At the PET-OMat-S (machine-learned potential) level, In2PdAgAu2 (space group P-4m2) (remark: without LO-TO splitting) shows a top optical phonon of 152 cm-1.